Calculated properties

Formula & Symmetry & Case & Method & Remark & Result \\
\hline
PtPd2Ni3Si3 & Pm & +1% biaxial strain in the (001) plane & optB88-vdW & - & density of states within about 0.2 eV of the Fermi level 0.252 states/eV per atom; energy relative to the unstrained cell 1.372 meV/atom; mean in-plane stress, positive in tension 1.607 GPa \\
Hg$_{2}$AsI & R3m, No. 160 & +1.6% biaxial strain parallel to (0001) & PBEsol+D3(BJ) & - & density of states within about 0.2 eV of the Fermi level 0.087 states/eV per atom \\
Si$_{2}$CGe & Pmn2$_{1}$, No. 31 & - & PBE+D3(BJ) & - & density of states within about 0.2 eV of the Fermi level 0.127 states/eV per atom \\
Ni$_{2}$ThGe$_{2}$ & P4/nmm, No. 129 & - & DFT (PBEsol) & - & density of states within about 0.2 eV of the Fermi level 0.480 states/eV per atom \\
Si$_{3}$CGe$_{2}$ & P3m1, No. 156 & under an applied pressure of 2 GPa & GFN1-xTB (tight binding) & - & density of states within about 0.2 eV of the Fermi level 0.089 states/eV per atom \\
Al$_{2}$SrSi$_{2}$ & P-3m1, No. 164 & - & r2SCAN meta-GGA & - & density of states within about 0.2 eV of the Fermi level 0.088 states/eV per atom \\
PdRh$_{2}$Fe & P4mm, No. 99 & constrained to the FeCo$_{2}$Pd lattice & DFT (PBEsol) & - & density of states within about 0.2 eV of the Fermi level 1.247 states/eV per atom; mean Fermi velocity 3.148 10⁵ m/s; spin polarisation near the Fermi level -4.75 %; largest spin moment on one atom 2.522 μB \\
NbVCSi & R3m, No. 160 & - & DFT-LDA & - & density of states within about 0.2 eV of the Fermi level 0.920 states/eV per atom; mean Fermi velocity 3.426 10⁵ m/s \\
PtPd3Ni2Si3 & Amm2 & +2% uniaxial strain along [100] & DFT (PBEsol) & - & density of states within about 0.2 eV of the Fermi level 0.227 states/eV per atom; energy relative to the unstrained cell 1.341 meV/atom; uniaxial stress, positive in tension 1.813 GPa \\
AlMnLa$_{2}$O$_{6}$ & P4/mmm, No. 123 & under an applied pressure of 5 GPa & DFT (PBE) & doubtful & density of states within about 0.2 eV of the Fermi level 0.180 states/eV per atom; spin polarisation near the Fermi level -40.25 %; largest spin moment on one atom 3.123 μB \\
Mo2Al & I4/mmm & - & WC & - & density of states within about 0.2 eV of the Fermi level 0.823 states/eV per atom; mean Fermi velocity 3.314 10⁵ m/s \\
TiZnNi$_{2}$ & Fm-3m, No. 225 & - & DFT (PBEsol) & - & density of states within about 0.2 eV of the Fermi level 0.755 states/eV per atom; mean Fermi velocity 3.537 10⁵ m/s; shear modulus (Hill average) 55.99 GPa; Young's modulus (Hill average) 152.2 GPa; elastic constant C11 209.0 GPa; elastic constant C12 166.2 GPa \\